Computed values

Formula, Symmetry, Case, Method, Result
Zr5Si4, "R-3m, No. 166", +1.5% (0001) biaxial strain, SG4, "density of states within about 0.2 eV of the Fermi level 0.379 states/eV per atom; mean in-plane stress, positive in tension 0.968 GPa"
PdAu2In, "P3m1, No. 156", -2.25% uniaxial deformation along [11-20], rSCAN, density of states within about 0.2 eV of the Fermi level 0.344 states/eV per atom; mean Fermi velocity 7.842 10⁵ m/s
La6CoSn2, P-62m, +0.75% biaxial strain in the (0001) plane, AM05, density of states within about 0.2 eV of the Fermi level 1.395 states/eV per atom
AgNi2AsO6, R3, spins ferromagnetic, GGA-PBEsol, density of states within about 0.2 eV of the Fermi level 0.546 states/eV per atom; spin polarisation near the Fermi level -45.39 %; largest spin moment on one atom 1.362 μB
YFe2Ge2, "I4/mmm, No. 139", +2.25% biaxial (001) strain at constant perpendicular cell length, GGA-PBEsol, "density of states within about 0.2 eV of the Fermi level 0.987 states/eV per atom; largest spin moment on one atom 0.365 μB; orbital moment of the most magnetic element 0.011 μB; energy relative to the unstrained cell 13.79 meV/atom; mean in-plane stress, positive in tension 6.021 GPa"
TaW3Cu2, "Cmmm, No. 65", +1.5% uniaxial deformation along [010], HISS, "density of states within about 0.2 eV of the Fermi level 0.553 states/eV per atom; energy relative to the unstrained cell 2.932 meV/atom; uniaxial stress, positive in tension 4.315 GPa"
CrV2WN4, P-6m2, "+3% uniaxial strain along [0001], other dimensions held", SOGGA, "density of states within about 0.2 eV of the Fermi level 0.548 states/eV per atom; energy relative to the unstrained cell 20.34 meV/atom; uniaxial stress, positive in tension 24.79 GPa"
Co5Al4Ge, P4/mmm, -, MS-B86bl, density of states within about 0.2 eV of the Fermi level 0.342 states/eV per atom; spin polarisation near the Fermi level 44.66 %; largest spin moment on one atom 0.738 μB
YGe2, "P6/mmm, No. 191", -, HSE, density of states within about 0.2 eV of the Fermi level 0.382 states/eV per atom; mean Fermi velocity 8.659 10⁵ m/s
Hg4AgAl3, "P4/mmm, No. 123", -, AM05, density of states within about 0.2 eV of the Fermi level 0.339 states/eV per atom
PbSi3C2Ge2, "Cm, No. 8", 1.5 GPa, DFT-LDA, density of states within about 0.2 eV of the Fermi level 0.258 states/eV per atom
ZrMnZn3Hg, "R3m, No. 160", +2.4% uniaxial deformation along [0001], GGA-PBEsol, "density of states within about 0.2 eV of the Fermi level 0.502 states/eV per atom; spin polarisation near the Fermi level -28.08 %; largest spin moment on one atom 2.756 μB; energy relative to the unstrained cell 2.993 meV/atom; uniaxial stress, positive in tension 2.354 GPa"
MoCr2C, "Cmcm, No. 63", "ε = +1.5% along [100], all other strain components zero", GGA-PBEsol, "density of states within about 0.2 eV of the Fermi level 0.731 states/eV per atom; energy relative to the unstrained cell 3.611 meV/atom; uniaxial stress, positive in tension 7.667 GPa"
VRu3, "P6_3/mmc, No. 194", +3.6% [0001]/[11-20] shear strain, DFT-LDA, density of states within about 0.2 eV of the Fermi level 1.347 states/eV per atom
Y2Hg2In, "P4/mbm, No. 127", -, TPSS, density of states within about 0.2 eV of the Fermi level 0.623 states/eV per atom
1T-NbS2, P-3m1, at 2 GPa, rVV10, density of states within about 0.2 eV of the Fermi level 0.622 states/eV per atom; mean Fermi velocity 4.318 10⁵ m/s
ScHfCoNi, "F-43m, No. 216", +3.38% [001]/[110] shear strain, DFT-LDA, density of states within about 0.2 eV of the Fermi level 0.857 states/eV per atom; mean Fermi velocity 4.135 10⁵ m/s
Cu6CoNi, "P-6m2, No. 187", -, r²SCAN, density of states within about 0.2 eV of the Fermi level 0.474 states/eV per atom; largest spin moment on one atom 1.895 μB
LaIr2Sn2, "I4/mmm, No. 139", -, SOGGA, density of states within about 0.2 eV of the Fermi level 0.426 states/eV per atom
TiFe2Ga5, "I4/mmm, No. 139", -, GGA-PBEsol, density of states within about 0.2 eV of the Fermi level 0.891 states/eV per atom; spin polarisation near the Fermi level -59.91 %; largest spin moment on one atom 1.556 μB
Cr8Al, I4/mmm, -1% uniaxial strain along [001], GGA-PBEsol, "density of states within about 0.2 eV of the Fermi level 0.704 states/eV per atom; energy relative to the unstrained cell 1.537 meV/atom; uniaxial stress, positive in tension -4.318 GPa"
CaLaGa4, "F-43m, No. 216", lattice parameters set to CaLaAl4 values, HSE, density of states within about 0.2 eV of the Fermi level 0.487 states/eV per atom
Zr4CoNiGe2Si2, "Cm, No. 8", -, GGA-PBEsol, density of states within about 0.2 eV of the Fermi level 0.580 states/eV per atom
ZrAg2Ga, Fm-3m, -, r²SCAN, density of states within about 0.2 eV of the Fermi level 0.319 states/eV per atom; mean Fermi velocity 7.386 10⁵ m/s; elastic constant C11 118.3 GPa; elastic constant C12 122.2 GPa; elastic constant C44 48.46 GPa